reaction Ru(Cp)* → Ru* + (Cp)* on Ru(0001) | r²SCAN+rVV10//rev-vdW-DF2 (remark: this method puts whole depositions too far uphill) | reaction energy at infinite separation of the adsorbed species: -0.04 eV
*MoO2Cl → *MoO2 + *Cl over Mo(110) | optB88-vdW//rev-vdW-DF2 (remark: this method puts whole depositions too far uphill) | reaction energy at infinite separation of the adsorbed species: -0.46 eV